compound & case & theory & remark & Bader atomic charge of S in layer 2 [e] & Bader charge of the S atom (in the third atomic layer (under a dimer row)) [e] \\
\hline
H-covered 2×1 reconstruction of diamond(001) & neutral S atom on C's site, 1.01 nm² supercell & r2SCAN+rVV10 & a carrier lies partly on the slab's underside; the dopant has lost some of that site's bonds & 0.38 & 0.52 \\